Simulation summary

compound	case	theory	remark	shortest nonbonded distance from adsorbate W to surface H [Å]	largest change in W-F bond length on adsorption [Å]
WF<sub>6</sub> on 4H-SiC(000-1) terminated by one H atom per surface C atom	coverage 1.02 per nm², intact	r2SCAN+rVV10	the gap nearly closes, so it's sensitive to the cell and method	3.51	0.023